Relaxed structures from a DFT study of the aqueous cleavage of the Si-O bond of SiF3-OPO(OH)2 (a cluster model of phosphosilicate glass) by HF; 3 further explicit waters

They can include metastable forms and fragments. Learned potentials proposed many of the starting structures.

The products' complex (4 F, 9 H, 7 O, 1 P and 1 Si atoms, singlet), relaxed in B3LYP-D4 in a continuum of water:
22
pbc="F F F"
O 0.377 0.579 -2.139
P 1.257 1.083 -0.973
O 0.636 2.219 -0.16
O 2.516 1.766 -1.606
O 1.62 -0.139 -0.11
Si -1.843 -1.905 -0.328
F -2.326 -0.272 -0.277
F -1.357 -3.514 -0.384
F -1.215 -1.745 1.168
F -3.407 -2.35 -0.427
O 1.745 0.008 2.389
O -1.37 1.75 1.188
O -0.956 -1.544 -1.706
H -0.232 2.013 0.454
H 3.034 1.224 -2.228
H -1.781 0.97 0.749
H -0.191 -0.266 -1.972
H 2.48 0.561 2.703
H 1.694 -0.04 0.93
H -1.146 1.462 2.088
H -0.475 -2.296 -2.087
H 0.942 0.436 2.73
